crystal & symmetry & theory & mean atomic volume [Å³ per atom] \\
\hline
trigonal SnGe & P-3m1 & PBE & 30.1 \\